Calculated properties

Within r²SCAN, the (100) surface of CoZr2S4 in Cm (ending in 4 S over 4 Zr, 4 S and Co, from the bulk band edges) is found to have a CBM depth below vacuum of 5.49 eV. A (110) slab of lithium hexafluorostannate in P4_2/mnm, No. 136 (outermost layer F (out of 3 F), subsurface 2 F (out of 3 F) and Li4Sn2F6, from the bulk band edges) was studied in r²SCAN, where its CBM depth below vacuum equals 4.56 eV. Within HSE06, the (100) surface of Sr2InAlS5 in Cmc21 (ending in Sr2InAlS5 over Sr2InAlS5, from the bulk band edges) is found to have a CBM depth below vacuum of 2.91 eV. Within HSE06, a (101) slab of TlCdBr3 in Pnma, No. 62 (outermost layer Br, subsurface Tl, from the bulk band edges) is found to have a CBM depth below vacuum of 3.29 eV.